DFT results

NbAu4Ag in P4/mmm, (110) surface, 6.1 Å film | DFT-LDA (remark: doubtful: it includes the strain energy of another functional's geometry) | E_surf: 1.79 J m-2
Hf₄InGaN₂(112̄0) surface in #187, slab thickness = 8.0 Å | r2SCAN+SOC (remark: doubtful: it includes the strain energy of another functional's geometry) | E_surf: 1.95 J m-2
InGa₂BAs₄(112̄0) surface in #160, slab thickness = 9.8 Å | HSE (remark: doubtful: it includes the strain energy of another functional's geometry) | E_surf: 0.35 J m-2
Sc₂Ni₃Zn(101̄0) surface in #194, slab thickness = 4.3 Å | r2SCAN+rVV10 | E_surf: 1.98 J m-2
Ti₃Ta₂Ru₄Co(110) surface in #99, slab thickness = 6.4 Å | r²SCAN | E_surf: 2.40 J m-2
BaMg2AgGa in I4mm, (100) surface, 9.3 Å film | vdW-DF2 (remark: doubtful: it includes the strain energy of another functional's geometry) | E_surf: 0.62 J m-2
CaCu₄Zn₄(101) surface in #87, slab thickness = 3.8 Å | HSE03 (remark: doubtful: it includes the strain energy of another functional's geometry) | E_surf: 0.96 J m-2
Nb₂CN(112̄0) surface in #194, slab thickness = 4.7 Å | GGA-PBEsol | E_surf: 2.82 J m-2